Formula  Symmetry  Theory  Result  observed
rhombohedral MnFe8  R-3, #148  r²SCAN  density 7.65 g/cm³; energy above competing phases 52 meV/atom; cohesive energy 4.45 eV/atom; states at Fermi level 0.83 per eV per atom  -
K2S  Fm-3m  r²SCAN+rVV10  density 1.84 g/cm³; energy above competing phases -173 meV/atom; cohesive energy 2.91 eV/atom  density 1.8 g/cm³ (fluorite, X-ray), cohesive energy 199.9 kcal/mol (experimental atomization energy per formula unit)
Pd5GaAs  P4/mmm  r²SCAN  density 10.42 g/cm³; energy above competing phases -17 meV/atom; cohesive energy 4.25 eV/atom; states at Fermi level 0.12 per eV per atom  -
Nb3Al2C  P4132  r²SCAN  density 6.41 g/cm³; energy above competing phases -24 meV/atom; cohesive energy 6.24 eV/atom; states at Fermi level 0.29 per eV per atom  -
hexagonal PbSe2 (lead diselenide)  P63mc, #186  HSE06+D3  density 8.13 g/cm³; energy above competing phases 340 meV/atom  -
hexagonal Sc2AsSe  P63/mmc, #194  r²SCAN+rVV10  density 4.96 g/cm³; energy above competing phases -11 meV/atom; cohesive energy 5.34 eV/atom; states at Fermi level 0.52 per eV per atom  -
tetragonal Cu2GaAlSe4  I-4, #82  r²SCAN+rVV10  density 5.23 g/cm³; energy above competing phases 1 meV/atom; cohesive energy 3.87 eV/atom  -
monoclinic Y2PdGa  P21/m, #11  r²SCAN  density 6.37 g/cm³; energy above competing phases 44 meV/atom; cohesive energy 4.60 eV/atom; states at Fermi level 0.64 per eV per atom  -
BaGeO3  P212121  r²SCAN  density 5.02 g/cm³; energy above competing phases 15 meV/atom; cohesive energy 5.37 eV/atom  BaGeO3 (hexagonal): density 4.73 g/cm³
hexagonal KScS2  P63/mmc, #194  r²SCAN+rVV10  density 2.71 g/cm³; energy above competing phases -100 meV/atom; cohesive energy 4.87 eV/atom  -
orthorhombic YAl2N3  Cmc21, #36  r²SCAN  density 4.12 g/cm³; energy above competing phases 99 meV/atom; cohesive energy 5.92 eV/atom  -
rhombohedral Zn2Al2O5  R3m, #160  r²SCAN  density 4.81 g/cm³; energy above competing phases 138 meV/atom; cohesive energy 5.18 eV/atom  -
Ba2Sn3O8  C2/m  r²SCAN+rVV10  density 6.04 g/cm³; energy above competing phases 73 meV/atom; cohesive energy 5.24 eV/atom  -
zircon-type terbium chromate(V)  -  HSE06  density 5.74 g/cm³; energy above competing phases -17 meV/atom  -
orthorhombic Sc3ReB7  Cmcm, #63  r²SCAN  density 5.81 g/cm³; energy above competing phases 19 meV/atom; cohesive energy 6.50 eV/atom; states at Fermi level 0.19 per eV per atom  -
Sr2ScSbO6  P21/c  r²SCAN  density 5.58 g/cm³; energy above competing phases -94 meV/atom; cohesive energy 5.69 eV/atom  Sr2ScSbO6 (tetragonal): density 5.49 g/cm³
LaRuGe  P4/nmm  r²SCAN  density 7.78 g/cm³; energy above competing phases -22 meV/atom; states at Fermi level 0.80 per eV per atom  -
orthorhombic ordered Mg0.5Zn0.5Ga  Pnma, #62  r²SCAN  density 5.52 g/cm³; energy above competing phases 36 meV/atom; cohesive energy 2.30 eV/atom; states at Fermi level 0.26 per eV per atom  -
hexagonal Sc2InN  P63/mmc, #194  r²SCAN  density 5.29 g/cm³; energy above competing phases 39 meV/atom; states at Fermi level 0.54 per eV per atom  -
monoclinic NdTa3O9  P21/m, #11  r²SCAN  density 8.25 g/cm³; energy above competing phases -5 meV/atom  -
RuB2  Pmmn  r²SCAN  density 7.55 g/cm³; energy above competing phases -13 meV/atom; states at Fermi level 0.18 per eV per atom  density 7.567 g/cm³ (X-ray)
orthorhombic Sc3CoGa5  Amm2, #38  r²SCAN  density 5.92 g/cm³; energy above competing phases 49 meV/atom; cohesive energy 4.05 eV/atom; states at Fermi level 0.22 per eV per atom  -
orthorhombic Pd2Ag  Immm, #71  r²SCAN  density 11.34 g/cm³; energy above competing phases 21 meV/atom; cohesive energy 3.72 eV/atom; states at Fermi level 0.84 per eV per atom  -
tetragonal Nb2Te  P4/nmm, #129  rev-vdW-DF2  density 8.08 g/cm³; energy above competing phases 8 meV/atom; states at Fermi level 0.86 per eV per atom  -